monoclinic Ga3SiCP3 (Pm) | MS-B86bl | average electron effective mass: 0.24 m_0
hexagonal YHBrI (P63mc) | mTASK | average electron effective mass: 1.56 m_0
CdI2-type silicon disulfide, atomically thin sheet, 1L nanosheet | HISS | average electron effective mass: 0.26 m_0
AlGaSi2O6 (P31m) | LAK | average electron effective mass: 1.06 m_0